Computed values

Ge4 Si4 Ta1 Ti2 V1 in C222, no. 21 | MS2 (remark: doubtful: it includes the strain energy of another functional's geometry) | E_mix (ref. TiTaGe2Si2 and TiVGe2Si2, both F222) 1.632 meV per atom